| compound | system | theory | remark | result |
|---|---|---|---|---|
| the aqueous cleavage of the Si-N bond of Si(NH2)2(OH)-NHSiH3 (a cluster model of silicon nitride) by HF | 3 further explicit waters, etchant at 1 mol/L, associative path | LC-ωPBE-D3(BJ)/SMD//B3LYP-D4 | this method missed its lab check | Gibbs energy of the fourth transition state relative to the separated reactants (Si-F forms, 25 °C) -13.0 kJ/mol; Gibbs energy of the fourth intermediate relative to the separated reactants (adduct, 25 °C) -67.7 kJ/mol; Gibbs energy of the fifth intermediate relative to the separated reactants (adduct, 25 °C) -23.1 kJ/mol; Gibbs energy of the sixth transition state relative to the separated reactants (H transfer, 25 °C) -19.3 kJ/mol; Gibbs energy of the sixth intermediate relative to the separated reactants (adduct, 25 °C) -17.4 kJ/mol; Gibbs energy of the product complex relative to the separated reactants (25 °C) -87.0 kJ/mol |
| rutile TiO2 with 1 Hf for Ti in 8 formula units | (001) film at +2% biaxial strain, space group C2 | HSE06 on r2SCAN+rVV10 geometries | not checked against measurements | calculated band gap 3.6 eV |
| 2H-MoSe2 (P63/mmc) with a substitutional Nb_Mo density of 3.2×10²⁰ cm⁻³ (2% of the Mo sublattice) | bulk layered host at its undoped r2SCAN+rVV10 lattice constants, regularly spaced neutral dopants, without spin-orbit effects | TASK on r2SCAN+rVV10 geometries | the same calculation in HSE06 missed its lab check | optical effective mass (undoped host with as many holes in rigid bands) 0.909 m_e; unscreened plasma energy (undoped host with as many holes in rigid bands) 0.700 eV |
| W(110) (clean surface) | HfCl4 adsorbed on a full inhibitor layer of thiophene (bound by thiophene → C4H4S*; 2.7 per nm²), less one molecule per cell,, cell footprint 1.48 nm², gas pressure set to 10 Pa | transition-state theory on rev-vdW-DF2//r2SCAN+rVV10 | not checked against measurements; with estimated vibrations | log10 of the equilibrium fractional coverage by the intact molecule, ignoring reactions (250 °C) 0.0 |
| surface-hydroxylated (0001) α-Al2O3 (areal density of bridging OH = 15.3 nm⁻²) | O atom (in a molecule with no bond to the surface; bonded to H and C; donating an H bond to O) of intact adsorbed acetic acid, adsorbate coverage of 0.73 per nm² | r2SCAN+rVV10 | - | bond length O-H 1.05 Å; bond length O-C 1.31 Å; hydrogen-bond length from H to its acceptor (donated to O) 1.46 Å; height above the adsorbate-free surface's top heavy atom 2.4 Å |
| InGaZnO4 in a low-density amorphous state at 5.53 g/cm³ | O atom (bonded to 1 In, 1 Ga and 1 Zn at 1.79 to 2.10 Å), pristine, quenched model 8 | DFT (r2SCAN) | such values missed their lab check; a learned potential made the glass | quadrupole coupling C_Q of ¹⁷O 4.12 MHz; field-gradient asymmetry η 0.66 |
| amorphous SiO2 with 4.1×10¹⁴ OH/cm² | reaction O-H* + Ru(tmm)(CO)3 → O-Ru(CO)3(tmm·H)* (Ru(tmm)(CO)3 = tricarbonyl(trimethylenemethane)ruthenium) at a full inhibitor layer of (3-aminopropyl)triethoxysilane (bound by APTES + H* → SiC7H18NO2* + C2H6O; 1.4 per nm²), less one molecule per cell,, cell footprint 1.45 nm², gas pressure set to 10 Pa | transition-state theory on optB88-vdW//r2SCAN+rVV10 | not checked against measurements; from a constrained structure, not a true saddle; one patch of a glass that a learned potential made; the slab has a lower form; with estimated vibrations | Arrhenius activation energy of the reaction from the adsorbed state (250 °C) 1.27 eV; log10 of the rate constant of the reaction from the adsorbed state in s⁻¹ (250 °C) -0.3; log10 of the reverse rate constant in s⁻¹ (250 °C) -0.1; log10 of the forward rate per site in s⁻¹, ignoring the reverse reaction (250 °C) -5.3 |
| O vacancy with added Cl near the amorphous Al2O3/amorphous InGaZnO4 interface | a-InGaZnO4 side of interface 2, d = 0.7 Å | HISS | one site in one model; a lower structure may be missing; not checked against measurements | binding energy (positive if bound) relative to a free Cl atom (Fermi level at the VBM of amorphous InGaZnO4) 0.13 eV; binding energy (positive if bound) relative to a free Cl atom (Fermi level at mid-gap of amorphous InGaZnO4) 1.91 eV; binding energy (positive if bound) relative to a free Cl atom (Fermi level at the CBM of amorphous InGaZnO4) 3.68 eV |